wurtzite aluminum nitride (P6₃mc), Ti–H defect pair (Ti_Al–Hᵢ), charge -2, spin 1, about Cs symmetry, nucleus: N with 3 Al at 1.81 to 1.84 Å and 1 Ti at 2.19 Å, 2.19 Å from the atom with the most spin by PBEsol on HSE06 geometries -> isotropic ¹⁴N hyperfine coupling a -2.39 MHz, axial ¹⁴N hyperfine coupling b (A∥ = a + 2b) -0.52 MHz, quadrupole coupling eQVzz/h of ¹⁴N -0.16 MHz, net spin on the atom (in its Voronoi cell) 0.056 electrons
β-silicon nitride, substitutional Bi impurity at the Si site (Bi_Si), charge -2, spin 1/2, about Cs symmetry, nucleus: N with 3 Si at 1.74 to 1.75 Å, 3.3 Å from the atom with the most spin, mean of 2 alike by HSE06 -> isotropic ¹⁴N hyperfine coupling a 4.06 MHz, axial ¹⁴N hyperfine coupling b (A∥ = a + 2b) 0.71 MHz, quadrupole coupling eQVzz/h of ¹⁴N -2.40 MHz, field-gradient asymmetry η 0.05, net spin on the atom (in its Voronoi cell) 0.025 electrons, net s spin on the atom (in its PAW sphere) 0.001 electrons
hexagonal gallium(III) nitride, Ca–Sc defect pair (Ca_Ga–Sc_Ga), charge +1, spin 1, about Cs symmetry, nucleus: N with 3 Ga at 1.96 to 1.99 Å and 1 Ca at 2.25 Å, with the most spin, mean of 2 alike by r2SCAN on HSE06 geometries (remark: in a test radical the isotropic part was over 25% off the all-electron value) -> isotropic ¹⁴N hyperfine coupling a 19.3 MHz, axial ¹⁴N hyperfine coupling b (A∥ = a + 2b) 14.1 MHz
hexagonal boron nitride, C–vacancy defect pair (C_B–Vac_N), at the measured lattice, charge -1, spin 1/2, about C1 symmetry, nucleus: N with 3 B at 1.44 to 1.47 Å, 2.83 Å from the atom with the most spin by DD-PBE0 on HSE06 geometries (remark: this charge is never the stable one) -> isotropic ¹⁴N hyperfine coupling a 0.68 MHz, axial ¹⁴N hyperfine coupling b (A∥ = a + 2b) 1.47 MHz, quadrupole coupling eQVzz/h of ¹⁴N -0.71 MHz, net spin on the atom (in its Voronoi cell) 0.026 electrons